DFT results

| compound | space group | theory | largest spin magnetic moment in an atom-centered sphere [μ_B] | energy difference E$_{non}$-AM − E$_{AM}$ between the most stable non-altermagnetic and altermagnetic orders [meV per magnetic atom] |
|---|---|---|---|---|
| orthorhombic LiMnVO$_4$ | Cmcm, No. 63 | r2SCAN+U | 4.19 | -2.7 |